Simulation summary

| Formula | System | Functional | Remark | Result |
|---|---|---|---|---|
| hydroxylated β-Ga$_2$O$_3$(010) bearing 5.8 terminal and 5.8 bridging OH groups per nm² | reaction O-H* + SiH2Cl2 → O-SiH2Cl* + HCl (first ligand exchange), computational cell spanning 1.37 nm^2 | rev-vdW-DF2//r2SCAN+rVV10 | r2SCAN+rVV10 missed its lab check on barriers; a higher saddle may lie on the way; a lower path may exist; other bonds change too | reaction barrier measured from an intermediate 1.02 eV; ΔE$_{TS}$ (vs. separated reactants) -0.10 eV; reverse barrier, transition-state energy minus that of an intermediate 1.31 eV; overall E$_a$ (max. rise from any state to a later state, incl. desorption) 1.29 eV |
| amorphous oxide with a metal composition of In:Ga:Zn = 2:3:1 | O atom (bonded to 1 In and 2 Ga; 2.84 Å from the defect) at interstitial H (charge +1; as a hydroxyl; nearest metals Ga at 2.3 Å, Ga at 2.6 Å, In at 2.6 Å, In at 3.0 Å and Ga at 3.0 Å) | HSE06 on r2SCAN geometries | such values missed their lab check; a learned potential made the glass | ¹⁷O C_Q 5.46 MHz |
| amorphous oxide with a metal composition of In:Ga:Zn = 2:1:1 | In atom (with a share of the trapped electrons; neighbours O at 2.11, 2.13, 2.26, 2.42 and 2.47 Å; nearest metal In at 2.79 Å; 2.28 Å from the defect) at an O vacancy holding one H (charge -1; as H on metal; the missing O was bonded to 3 In and 1 Zn; nearest metals In at 1.8 Å, In at 2.1 Å, Zn at 2.2 Å, In at 2.3 Å and Ga at 3.2 Å) | r2SCAN ΔSCF | not checked against measurements; a learned potential made the glass; it may ionize in a larger cell; metals trap two of the electrons, and in HSE06 such forms are almost never as stable as charge +1; without the cell's charged background, about 0.2 eV higher per unit of positive charge | In 3d BE shift vs. mean In BE of the defect-free film -0.54 eV |
| orthorhombic (Pca2_1) HfO$_2$(001) ferroelectric capacitor with Ti-terminated TiN(111) electrodes at zero bias | 8 cation planes thick, rock-salt TiN strained to fit the film, abrupt single-domain model, polarization counted from cubic fluorite, with 1/2 F added for each outermost cation at its top interface, polarized toward the top interface | spin-polarized r2SCAN+rVV10 on geometries relaxed without spin | not checked against measurements; includes any change in the interface's reconstruction | energy change from the stoichiometric interface (relative to F2 at 0 K, uncorrected) -5.15 eV per F added |
| H-terminated 4H-SiC(0001) (one H per top Si) with 1.0 H per nm² replaced by Cl | in-plane supercell area: 0.98 nm2 | r2SCAN+rVV10 | on the hexagonally stacked one of this polytype's two terraces; this method missed its lab check on level shifts | E$_{VBM}$ − E$_{vac}$ for the upper half of the slab -6.54 eV; E$_{CBM}$ − E$_{vac}$ for the slab's top half -3.46 eV |
| Si$_2$H$_6$* + F* → SiH$_3$SiH$_2$* + HF* at the Si-terminated (10-12) facet of TaSi$_2$ with 15.7 F per nm² already preadsorbed | periodic surface cell of 1.53 square nanometres | harmonic transition-state theory on optB88-vdW//rev-vdW-DF2 | the same calculation in rev-vdW-DF2 missed its lab check on clean surfaces' barriers; the surface itself rearranges; the layer rearranges into a lower form than its reference; it may split as it lands; the layer rearranges into a higher form than its reference, and a lower one may exist; the layer has a lower arrangement that the search missed; the search may have missed a lower arrangement of the layer; may include a further rebuilding of the surface | log10 of the forward rate constant in site⁻¹ s⁻¹ at 200 °C and unit coverages -19.4; log10 of the forward rate constant in site⁻¹ s⁻¹ at 300 °C and unit coverages -13.7; log10 of the forward rate constant in site⁻¹ s⁻¹ at 400 °C and unit coverages -9.7 |
| Hdmap adsorbed on Al-terminated NiAl(100) | Hdmap: 1-dimethylamino-2-propanol | rev-vdW-DF2 | this method missed its lab check | E$_{ad}$ (negative = bound) -1.62 eV; formation energy w.r.t. CH$_4$(g) + H$_2$O(g) + NH$_3$(g) + H$_2$(g) 2.89 eV |
| reaction [CH3][N]1[SiH]2[N]([CH3])[C]12[CH3]* → cyclo[C(CH3)N(CH3)SiHN(CH3)]* on Co(0001) | - | harmonic transition-state theory on RPBE//rev-vdW-DF2 | it probably has a faster way to split; an earlier saddle may be higher; further bonds break past the saddle | log10 k$_{fwd}$ (s⁻¹) at 200 °C -7.0; log10 k$_{fwd}$ (s⁻¹) at 300 °C -4.2; log10 k$_{fwd}$ (s⁻¹) at 400 °C -2.2; base-10 logarithm of the reverse reaction rate constant in s⁻¹ at 300 °C 9.9; log10 of the reactive sticking coefficient at 300 °C -2.2 |